First-principles data

Crystal & Space group & Method & Result \\
\hline
CuCdZnF$_{6}$ & P$\bar{3}$1c & r²SCAN shifted to the HSE06 gap & n(0) 1.50; electronic dielectric constant 2.25; index of refraction at 589 nm 1.51; long-wavelength Δn 0.033; birefringence (λ = 589 nm) 0.034; Abbe no. 79 \\
SrMn$_{2}$Sb$_{2}$ & P$\bar{3}$m1 & r²SCAN+rVV10 shifted to the HSE06 gap & n(0) 3.03; electronic dielectric constant 9.20; index of refraction at 589 nm 3.85; long-wavelength Δn 0.077; birefringence (λ = 589 nm) 0.213; threshold energy for direct absorption of 1 per micrometer 2.02 eV \\
LiTlZrF$_{6}$ & P$\bar{3}$1c & r²SCAN shifted to the HSE06 gap & n(0) 1.55; electronic dielectric constant 2.42; index of refraction at 589 nm 1.57; long-wavelength Δn 0.001; birefringence (λ = 589 nm) 0.001; Abbe no. 46 \\
V$_{2}$BrCl$_{3}$ & C2/m & r²SCAN+U+rVV10 shifted to the HSE06 gap & n(0) 1.89; electronic dielectric constant 3.56; index of refraction at 589 nm 1.92; long-wavelength Δn 0.069; birefringence (λ = 589 nm) 0.078; Abbe no. 35 \\